Calculated properties

SiO2 on (001) silicon (model 2), Si dangling bond (backed by three Si, a model of the Pb1 centre) near the interface, 1.1 Å into the Si from interface 2, total charge 0, reaction: Si• + HF → Si-F + H / r2SCAN + harmonic transition-state theory (remark: one path at one site in one model; the released atom ends up bonded, not free; an end point may not be fully relaxed; the products have a lower arrangement; only H's modes are counted; no tunnelling; not checked against measurements) / H/D KIE for the reverse step at 125 °C: 2.2 / H/D KIE for the reverse step at 400 °C: 1.7